Calculations on tetragonal SnS (space group P4/nmm) with PBE yield a ρ of 4.57 g/cm^3, a formation energy with respect to competing phases of 123 meV per atom and a cohesive energy per atom of 3.45 eV/atom. In the lab, SnS (Pnma) shows a cohesive energy of 682 kJ/mol (heats of formation). In the lab, SnS (orthorhombic, Pnma) shows a density of 5.22 g/cm³ (298 K).
Calculations on cubic TmRu₂Sb (space group Fm3̄m) with r2SCAN yield a ρ of 11.99 g/cm^3, a formation energy with respect to competing phases of 107 meV per atom and a N(E_F) of 0.046 per eV per atom.